First-principles data

Calculations on CeSnO<sub>4</sub> (space group P4/mmm) (1 + 1 superlattice) with r2SCAN+D3(BJ)-ATM yield an energy of formation of -2.6 eV per atom.